DFT results

## Ga3 Ir7 [C2/m], cell parameters taken from Co7Ga3
DFT-PBEsol results
mean distance to the nearest neighbour: 2.286 Å
mean distance from the Ir site to its 14 nearest neighbours: 2.612 Å

## Ba1 O8 Se2 Tl2 [R-3m], shear strain of +3.6% between the [0001] and [11-20] directions
DFT-HSE06 results
mean distance to the nearest neighbour: 1.902 Å
shortest distance from O to its first shell of neighbours: 1.639 Å
longest distance from O to its first shell of neighbours: 1.643 Å

## Au1 Cl4 Rb1 [P21/c], cell parameters taken from KAuCl4
DFT-PBEsol results
mean distance to the nearest neighbour: 2.441 Å
mean distance from the Rb site to its 9 nearest neighbours: 3.329 Å

## Zr3Ti3Ga2 [P-6m2], on the lattice of Zr3Ti3Sn2
DFT-r2SCAN results
mean distance to the nearest neighbour: 2.975 Å
mean distance from the Ga site to its 12 nearest neighbours: 3.041 Å

## As1 Ca1 O6 Sb1 [P-31m], cell parameters taken from SrSbAsO6
DFT-r2SCAN results
mean distance to the nearest neighbour: 1.996 Å
mean distance from the Ca site to its 6 nearest neighbours: 2.509 Å

## Al1 As2 In1 [P3m1], under biaxial strain of -3% in the (11-20) plane, other dimensions fixed
DFT-HSE06 results
mean distance to the nearest neighbour: 2.450 Å
shortest distance from As to its first shell of neighbours: 2.403 Å
longest distance from As to its first shell of neighbours: 2.580 Å

## Al1 As2 In4 N3 [Cm], cell parameters taken from In4AlN3P2
DFT-r2SCAN results
mean distance to the nearest neighbour: 2.145 Å
mean distance from the As site to its 4 nearest neighbours: 2.530 Å

## Au2 Se3 Si1 [Cmc21], cell parameters taken from Ag2SiSe3
DFT-r2SCAN results
mean distance to the nearest neighbour: 2.326 Å
mean distance from the Au site to its 4 nearest neighbours: 2.876 Å

## Ag1 As1 Cs1 Rb1 [P21/m], cell parameters taken from CsRbAgSb
DFT-HSE06 results
mean distance to the nearest neighbour: 3.189 Å
mean distance from the As site to its 2 nearest neighbours: 2.573 Å

## Ba2 Ga1 O6 V1 [Fm-3m], cell parameters taken from Ba2GaNbO6
DFT-HSE06 results
mean distance to the nearest neighbour: 2.125 Å
mean distance from the V site to its 6 nearest neighbours: 1.923 Å

## Au1 Ba4 Pt2 Zn1 [P-6m2], under biaxial strain of +2.4% in the (11-20) plane, other dimensions fixed
DFT-r2SCAN results
mean distance to the nearest neighbour: 3.033 Å
shortest distance from Au to its first shell of neighbours: 2.725 Å
longest distance from Au to its first shell of neighbours: 2.728 Å

## Y2C3 [I-43d], +2.4% uniaxial strain along [001], other dimensions held
DFT-r2SCAN results
mean distance to the nearest neighbour: 1.801 Å
shortest distance from C to its first shell of neighbours: 1.330 Å
longest distance from C to its first shell of neighbours: 1.340 Å

## TiAgF6 [Fm-3m], on the lattice of HfAgF6
DFT-r2SCAN results
mean distance to the nearest neighbour: 1.946 Å
mean distance from the Ti site to its 6 nearest neighbours: 1.897 Å

## Mo11 W1 [Immm], shear strain of +3.6% between the [001] and [010] directions
DFT-r2SCAN results
mean distance to the nearest neighbour: 2.685 Å
shortest distance from W to its first shell of neighbours: 2.691 Å
longest distance from W to its first shell of neighbours: 2.779 Å

## Cr1 Ga1 [Pm-3m], +1.6% strain along the [111] axis, no transverse cell relaxation
DFT-PBEsol results
mean distance to the nearest neighbour: 2.617 Å
shortest distance from Cr to its first shell of neighbours: 2.617 Å
longest distance from Cr to its first shell of neighbours: 2.654 Å

## Hg1 Se1 Te4 Zn4 [P1], under biaxial strain of +2.4% in the (001) plane, other dimensions fixed
DFT-HSE06 results
mean distance to the nearest neighbour: 2.632 Å
shortest distance from Te to its first shell of neighbours: 2.684 Å
longest distance from Te to its first shell of neighbours: 2.863 Å

## HfZr2S6 [P-31m], on the lattice of HfTi2S6
r²SCAN+D3(BJ) results
mean distance to the nearest neighbour: 2.502 Å
mean distance from the Zr site to its 6 nearest neighbours: 2.520 Å

## Cd1 Mg1 S2 [P-4m2], cell parameters taken from MgCdSe2
DFT-HSE06 results
mean distance to the nearest neighbour: 2.600 Å
mean distance from the S site to its 4 nearest neighbours: 2.619 Å

## Ba1 In2 O4 [R-3m], shear strain of +5.4% between the [1-100] and [11-20] directions
HSE06+D3 results
mean distance to the nearest neighbour: 2.109 Å
shortest distance from Ba to its first shell of neighbours: 2.631 Å
longest distance from Ba to its first shell of neighbours: 2.632 Å

## Au5 Mg1 Zn2 [I4/mmm], cell parameters taken from MgAu5Ag2
DFT-PBEsol results
mean distance to the nearest neighbour: 2.793 Å
mean distance from the Zn site to its 12 nearest neighbours: 2.814 Å

## C1 Ga1 N1 Nb1 [P-6m2], cell parameters taken from ScNbCN
DFT-r2SCAN results
mean distance to the nearest neighbour: 2.175 Å
mean distance from the Ga site to its 6 nearest neighbours: 2.256 Å

## Mo1 Rh6 Sn1 [P4/mmm], under biaxial strain of +2% in the (001) plane, other dimensions fixed
DFT-r2SCAN results
mean distance to the nearest neighbour: 2.721 Å
shortest distance from Mo to its first shell of neighbours: 2.696 Å
longest distance from Mo to its first shell of neighbours: 2.794 Å

## Se3 Y2 [P-3m1], shear strain of +2.25% between the [1-100] and [0001] directions
DFT-PBEsol results
mean distance to the nearest neighbour: 2.816 Å
shortest distance from Y to its first shell of neighbours: 2.747 Å
longest distance from Y to its first shell of neighbours: 3.163 Å

## O3 Sb1 Sr1 [C2/m], cell parameters taken from SrBiO3
DFT-r2SCAN results
mean distance to the nearest neighbour: 2.191 Å
mean distance from the Sb site to its 6 nearest neighbours: 2.188 Å

## F4 Gd3 Se2 [I4/mmm], cell parameters taken from Gd3S2F4
DFT-PBEsol results
mean distance to the nearest neighbour: 2.498 Å
mean distance from the Se site to its 9 nearest neighbours: 2.985 Å

## hexagonal TiB2, shear strain of +3.38% between the [1-100] and [11-20] directions
DFT-r2SCAN results
mean distance to the nearest neighbour: 1.936 Å
shortest distance from Ti to its first shell of neighbours: 2.355 Å
longest distance from Ti to its first shell of neighbours: 2.396 Å

## F6 Re1 [R-3], cell parameters taken from MnF6
r²SCAN+D3(BJ) results
mean distance to the nearest neighbour: 1.833 Å
mean distance from the Re site to its 6 nearest neighbours: 1.833 Å

## Hf1 Si4 Ti3 [Pmmm], -3% strain along the [100] axis, no transverse cell relaxation
DFT-r2SCAN results
mean distance to the nearest neighbour: 2.601 Å
shortest distance from Si to its first shell of neighbours: 2.571 Å
longest distance from Si to its first shell of neighbours: 2.921 Å

## C4 Hf5 O1 [R-3m], -3% strain along the [11-20] axis, no transverse cell relaxation
DFT-r2SCAN results
mean distance to the nearest neighbour: 2.241 Å
shortest distance from Hf to its first shell of neighbours: 2.190 Å
longest distance from Hf to its first shell of neighbours: 2.381 Å

## Ce2Se2BrCl [P-4m2], +2% uniaxial strain along [001], other dimensions held
DFT-PBEsol results
mean distance to the nearest neighbour: 2.988 Å
shortest distance from Se to its first shell of neighbours: 2.971 Å
longest distance from Se to its first shell of neighbours: 3.783 Å

## As1 K1 Zn1 [P63/mmc], cell parameters taken from RbZnAs
DFT-HSE06 results
mean distance to the nearest neighbour: 2.872 Å
mean distance from the K site to its 12 nearest neighbours: 3.695 Å

## ScRh5Sb [P4/mmm], on the lattice of ScPd5Sb
DFT-r2SCAN results
mean distance to the nearest neighbour: 2.708 Å
mean distance from the Rh site to its first shell of neighbours: 2.795 Å